DFT results

* 1L-Ga2Se3 (α-In2Se3 type), at +1% biaxial strain, uniform polarization reversal at fixed lattice, starting with the fourfold metal below and sixfold above, s is the path length over all atoms: r2SCAN+rVV10 (remark: not checked against measurements) ΔV at s = 1.99 Å (vacuum above minus vacuum below) -0.22 V, ΔV at s = 2.33 Å (vacuum above minus vacuum below) 0.00 V